| Formula | Space group | Case | Method | Remark | Result |
|---|---|---|---|---|---|
| rhombohedral GaInO4Zn | R3m | Rh_Zn center, each chemical potential set to the energy per atom of the pure element | rev-vdW-DF2 with HSE06 band edges | not checked against measurements | formation energy with Fermi level in mid gap 2.63 eV; most stable charge with Fermi level in mid gap 2 e |
| α-cristobalite SiO2(101) surface with 4.9 single silanol groups per nm² | - | Cl atom (in Cl4HOSi2; bonded to Si; one of 4 alike) of the adsorbed product of the step O-Si(SiCl3)Cl2* + H2O → O-Si(SiCl3)Cl(OH)* + HCl (earlier: Si2Cl6 binds at O-H and loses Cl as HCl; SiCl3 = trichlorosilyl), surface coverage 0.61 nm⁻² | HSE06 ΔSCF on r2SCAN+rVV10 geometries | not checked against measurements; the product may have lower forms | core-level Cl 2p3/2 binding-energy shift (relative to Cl bonded to Si in gaseous Si2Cl6) -0.36 eV |
| free-standing (011) slab of antipolar orthorhombic (Pbca) HfO2 with 3 cation layers | - | hkl relative to a 10.0 Å × 5.2 Å × 5.0 Å cell, unpassivated | r2SCAN+rVV10 | not checked against measurements; the film left that phase as it relaxed, and what it became depends on the search | mean bond length in cation layer 1 (counted from the surface, mean of both faces) 2.072 Å; mean bond length in cation layer 2 (counted from the surface, mean of both faces) 2.077 Å |
| clean Ru(0001) | - | reaction Hf(NO3)4 → HfN4O12* (with its ring open) at a full inhibitor layer of aniline (bound by aniline → C6H6N* + ½ H2; 1.9 per nm²), less one molecule per cell,, 1.57 nm² supercell, gas pressure 10 Pa | transition-state theory on optB88-vdW//r2SCAN+rVV10 | not checked against measurements; from a constrained structure, not a true saddle; other bonds change too; with estimated vibrations | log10 of the net rate per site in s⁻¹, ignoring competing reactions (150 °C) 4.1; log10 of the net rate per site in s⁻¹, ignoring competing reactions (250 °C) 4.0; log10 of the net rate per site in s⁻¹, ignoring competing reactions (350 °C) 4.0 |
| H/Si(100)-(2×1) at 1 ML coverage (one H on each dimerized Si) | - | band of the symmetric C-H stretch of CH3 bonded to C (one mode per cell) at the reacting site after the step Si-H* + Si(nPr)Cl3 → Si-Si(nPr)Cl2* + HCl, lateral cell size 1.2 nm² | r2SCAN+rVV10 | the product may have lower forms | mean length of the stretching bonds 1.094 Å; Cartesian force constant between the bond's two atoms (along the bond) 29.7 eV/Å² |
| AsH3 on Si0.5Ge0.5(100) where every dimer has OH on its Si atom and H on its Ge atom, these alternating sides along the row | - | molecular adsorption, coverage 0.82 nm⁻² | rev-vdW-DF2//r2SCAN+rVV10 | not checked against measurements; one random arrangement of the alloy | adsorption energy (negative if bound) -0.25 eV |